According to DFT-PBEsol, w-AlN:In with In at 33.3% of cation sites ((0001)-oriented film at +1% biaxial strain, single Al₃₂In₁₆N₄₈ special quasirandom structure) (remark: not checked against measurements) has a lattice constant a of 3.279 Å and a lattice constant c of 5.203 Å.
According to DD-r2SCAN, a defect pair of O-site C and O-site C in monoclinic zirconia (ground-state structure at each charge state q) (remark: not checked against measurements) has a transition level above valence band (+2/+1) of 3.90 eV, a pressure coefficient of the transition level's height above the valence band (+2/+1) of -2 meV/GPa and a pressure coefficient of the transition level's depth below the conduction band (+2/+1) of 4 meV/GPa.
At the DFT-r2SCAN level, F-site Cl in calcium fluoride [Fm-3m] shows a Bader charge of the Cl atom (defect charge +4) of 1.27 e, a Bader charge of the Cl atom (defect charge +2) of 0.31 e, a Bader charge of the Cl atom (defect charge +1) of -0.24 e and a Bader charge of the Cl atom (defect charge 0) of -0.74 e.
According to rev-vdW-DF2//r2SCAN+rVV10, the reaction [C5H7O2]* + Mo(NtBu)2(NMe2)2 → NMe2* + [C5H7O2]Mo(NtBu)2(NMe2)* (Mo(NtBu)2(NMe2)2 = bis(tert-butylimido)bis(dimethylamido)molybdenum) at a full inhibitor layer of acetylacetone (enol) (bound by Hacac → C5H7O2* + ½ H2; 3.4 per nm²) on clean TiN(100) surface (1.78 nm² periodic slab model) (remark: not checked against measurements; from a constrained structure, not a true saddle; its electronic state is in doubt) has an activation barrier (from the adsorbed state) of 5.46 eV.
At the rev-vdW-DF2//r2SCAN+rVV10 level, the reaction SiH4(g) → SiH3* + H* (dissociative adsorption) at the two atoms of one dimer (bare Si and bare Si) on 2×1-reconstructed clean Si(001) surface at −1.5% biaxial in-plane strain (2.29 nm² simulation cell) (remark: not checked against measurements) shows an adsorption energy before reaction (negative if bound) of -0.36 eV and a reaction energy (from the separated reactants to the product) of -2.02 eV.
According to DFT (LDA), wurtzite ZnO with Na on 4.17% of the cation sites and Sc on 4.17% of the cation sites (stress-free, one quasi-random Zn44Na2Sc2O48 cell) (remark: not checked against measurements) has a lattice constant a of 3.212 Å and a lattice constant c of 5.157 Å.
At the DFT-HSE06 level, tetragonal (P42/nmc) ZrO2 with Ge on 6.25% of the cation sites and uncompensated vacancies on 3.12% of the O sites (stress-free, one quasi-random Zr30Ge2O62 cell) (remark: not checked against measurements; the tetragonal cell is distorted, and is tetragonal only on average) shows a calculated band gap (counting any defect levels) of 3.78 eV.
According to HISS, N_O + H near the interface of amorphous Al₂O₃ on amorphous InGaZnO₄ (in the amorphous InGaZnO₄, 2.7 Å away from interface 2) (remark: one site in one model; includes a wider rearrangement of the stack; not checked against measurements) has a binding energy (positive if bound) relative to a free H atom (charge +1 before and after) of 2.88 eV and a binding energy (positive if bound) relative to a free H atom (Fermi level at the CBM of amorphous InGaZnO4) of 3.01 eV.
At the detailed balance with unit sticking on rev-vdW-DF2 level, CO2 adsorbed on Ru(0001) (remark: this method missed its lab check on binding energies) shows a log10 of the desorption rate constant in s⁻¹ (200 °C) of 10.9, a log10 of the desorption rate constant in s⁻¹ (300 °C) of 11.8 and a log10 of the desorption rate constant in s⁻¹ (400 °C) of 12.4.
According to DFT-r2SCAN, atomically rough CsCl-structured IrAl(110) (self-adatom coverage 0.5 ML, random lattice sites) (mean over 2 configurations, 101 Å² surface unit cell) (remark: not checked against measurements; a wider cell would probably scatter more) has a fraction of reflected electrons that keep their in-plane wavevector of 0.71 and a fraction of electrons reflected into another band of 0.18.
At the DFT-PBEsol level, an fcc Cu bicrystal with substitutional Bi at its Σ5 (210)[001] symmetric tilt boundary (1 Bi atom per 0.14 nm² of GB, loaded normal to the GB at 0 K, lateral dimensions fixed, 30-site bicrystal, minimum width 3.6 Å, GB spacing 12 Å, strain relative to the clean bicrystal length, tension positive) shows a normal stress (at 18% strain) of 10.6 GPa and a normal stress (at 21% strain) of 12.2 GPa.
At the DFT-r2SCAN level, a Zn atom (bonded to 4 O at 2.01 to 2.04 Å) in amorphous In-Zn mixed oxide with a molar In-to-Zn ratio of 1:5 (quenched, defect-free, sample ID 1) (remark: such values missed their lab check; a learned potential made the glass) shows a quadrupole coupling C_Q of ⁶⁷Zn of -14.7 MHz and a field-gradient asymmetry η of 0.15.